First-principles data

Task: estimate the r2SCAN+rVV10 result for KS3 (P21/c).
Answer: enthalpy of formation -0.63 eV/atom

Q: What does r2SCAN give for Ti3AgZn4 (Pmmm)?
A: The maximum ρλ over the transport axes is 31.8 ×10⁻¹⁶ Ω m².